Computed values

crystal, case, functional, shortest distance from the molecule's N to the surface's Ru [Å], net Bader charge of the adsorbed molecule [e]
"Ru(0001), with a full layer of H in fcc hollows", "aniline adsorbed, 1.01 nm² cell", r²SCAN+rVV10, 3.54, 0.11